First-principles data

Task: estimate the PBEsol result for UIrGa5 (P4/mmm).
Answer: unit cell dimension a 4.285 Å and unit cell dimension c 6.649 Å
Measurements on it find a = 4.317, c = 6.745 Å (HoCoGa5 type, diffraction).